DFT results

Calculations on KGaPaBr6 in P-31c with r2SCAN+rVV10 yield a site-projected magnetic moment of Pa of 0.97 μ_B. Calculations on Na2CdUBr8 in P2/m with r2SCAN+U yield a site-projected magnetic moment of U of 1.96 μ_B. With r²SCAN, we obtain for Ir<sub>2</sub>Ru<sub>2</sub>Ni in C2/c a site-projected magnetic moment of Ni of 0.44 μ_B, a site-projected magnetic moment of Ru of 0.09 μ_B and a site-projected magnetic moment of Ir of 0.10 μ_B. With r²SCAN, we obtain for RhAuF<sub>5</sub> in C2/c a site-projected magnetic moment of Au of 0.51 μ_B and a site-projected magnetic moment of Rh of 0.11 μ_B.